Formula	Symmetry	Case	experiment	Functional	Remark	Result
ordered ZnSi$_{0.5}$Ge$_{0.5}$N$_{2}$	Pc, #7	ε$_{biax}$ = -2% in the (001) plane	-	mBJ	-	m$_{e}$* 0.32 m0
ordered In$_{0.5}$Ga$_{0.5}$Se$_{0.5}$Te$_{0.5}$	Fmmm, #69	-	-	r2SCAN meta-GGA	doubtful: it includes the strain energy of another functional's geometry	E$_{f}$ -0.45 eV per atom
2H-gold	-	-	-	PBEsol+SOC	doubtful	density of states within about 0.2 eV of the Fermi energy 0.342 states/eV per atom
InCuO (indium copper oxide)	Cmme, #67	external pressure of 6 GPa	-	r2SCAN+D3(BJ)	-	density of states within about 0.2 eV of the Fermi energy 0.138 states/eV per atom
Mg$_{6}$SnZnSe$_{8}$ (magnesium tin zinc selenide)	C2/m, #12	ε$_{biax}$ = -3% in the (001) plane	-	DFT (PBE)	-	strain energy E$_{s}$ 15.29 meV atom⁻¹; average in-plane normal stress (+ tensile, − compressive) -3.907 GPa
Nb4AsP3	C2	-0.8% biaxial strain in the (001) plane	-	DFT (PBEsol)	-	strain energy E$_{s}$ 3.089 meV atom⁻¹; average in-plane normal stress (+ tensile, − compressive) -3.765 GPa
AuPdIn$_{8}$ intermetallic	C222, #21	-	-	DFT (PBEsol)	without LO-TO splitting	maximum zone-center phonon frequency (no LO-TO splitting) 159 cm⁻¹
NiCuZn$_{2}$ intermetallic	Pmmm, #47	-	-	vdW-DF-cx	-	E$_{f}$ -0.21 eV per atom
C15 TiCo$_{2}$	Fd$\bar{3}$m, #227	-3% uniaxial deformation along [001]	-	DFT (PBE)	-	DOS at E$_{F}$ 1.509 states/eV per atom; strain energy E$_{s}$ 8.209 meV atom⁻¹; axial stress under uniaxial loading (tensile positive) -7.142 GPa
Mn$_{3}$FeSi$_{4}$ (manganese iron silicide)	R3, #146	+1.5% shear deformation between [0001] and [11$\bar{2}$0]	-	DFT (PBE)	-	calculated band gap E$_{g}$ 0.00 eV
Fe$_{7}$PbO$_{12}$ (iron lead oxide)	C2/m, #12	-	-	PBE+U	-	maximum local spin moment 4.280 μ_B
cesium trichlorotitanate(III)	P6$_{3}$/mmc, #194	ε$_{biax}$ = -1% in the (0001) plane	-	DFT (PBE)	doubtful: the k-mesh, or the interpolation on it, may be too coarse	magnetic moment 0.23 μB/atom
Bi$_{2}$FeAlO$_{6}$ (bismuth iron aluminum oxide)	R3, #146	+2% uniaxial deformation along [0001]	-	SCAN	-	maximum local spin moment 4.063 μ_B
K3ClI2	P-3m1	+2.4% biaxial strain in the (11-20) plane	-	LAK	-	calculated min. direct gap 4.071 eV
Ag$_{5}$CuSn$_{2}$ intermetallic	Pmm2, #25	ε$_{biax}$ = -1.5% in the (001) plane	-	DFT (PBE)	-	density of states within about 0.2 eV of the Fermi energy 0.279 states/eV per atom
VTiO3	Pm-3m	at 4 GPa	-	DFT (PBEsol)	without LO-TO splitting	maximum zone-center phonon frequency (no LO-TO splitting) 686 cm⁻¹
TiSiC2	R3m	+1.6% uniaxial strain along [11-20], other dimensions held	-	GLLB-SC	doubtful	harmonic mean of the directional hole effective masses 1.505 m0
Sr2CaF6	Immm	+2.4% biaxial strain in the (001) plane	-	DFT (PBEsol)	-	lowest Γ-point phonon frequency excluding acoustic modes (imaginary reported as negative) 106.4 cm⁻¹; relative permittivity ε$_{r}$ (electronic contribution, averaged over directions) 2.283
Co1 O2 S1 Y1	Pmm2, #25	external pressure of 4.5 GPa	-	rev-vdW-DF2	-	unit-cell parameter a 3.762 Å; unit-cell parameter b 4.073 Å; cell parameter along the c axis 4.050 Å; calculated density 5.670 g cm⁻³; nearest-neighbor distance averaged over all atoms 2.042 Å; average distance from the Y site to its 8 nearest neighbors 2.667 Å
copper	-	+3% uniaxial deformation along [111]	unstrained Cu (Fm-3m): a = 3.6 Å; unstrained Cu (fcc, Fm-3m): density 8.92 g/cm³ (298 K)	DFT (PBEsol)	-	unit-cell parameter a 3.582 Å; calculated density 9.192 g cm⁻³; nearest-neighbor distance averaged over all atoms 2.501 Å; d$_{min}$(Cu–first shell) 2.501 Å; maximum first-shell bond length around copper 2.564 Å; average strain perpendicular to the loading direction -0.694 %
ordered GaP$_{0.25}$As$_{0.25}$Sb$_{0.5}$	Pm, #6	-1.2% uniaxial deformation along [100]	-	DFT (PBE)	-	volume per atom 25.8 A^3/atom
iron thiophosphate	C2/m, #12	-	-	HSEsol	not the ground state	calculated band gap E$_{g}$ 2.57 eV
Mn3Co3Ga2	R-3m	-	-	MACE-MPA-0 (machine-learned potential)	-	G$_{VRH}$ 48.68 GPa; E$_{Hill}$ 129.6 GPa; elastic tensor component C$_{11}$ 248.9 GPa; elastic tensor component C$_{12}$ 95.93 GPa; elastic tensor component C$_{13}$ 54.68 GPa; elastic tensor component C$_{33}$ 247.7 GPa
t-zirconium(IV) oxide	-	-1.5% biaxial strain in (001), no Poisson relaxation	ZrO2 (tetragonal, P42/nmc): smallest direct gap 5.87 eV (film, nanostructure, 5 nm layers in Al2O3 nanolaminate, Al2O3 absorption subtracted, optical transmission and reflection)	GW (G₀W₀@PBE)	-	calculated min. direct gap 5.783 eV